crystal	symmetry	method	electronic permittivity	lowest optical vibration at Γ [cm⁻¹]	highest vibration at Γ, with the longitudinal shift [cm⁻¹]
Nd₃Si₆N₁₁	P4bm, no. 100	r²SCAN	5.07	80	1189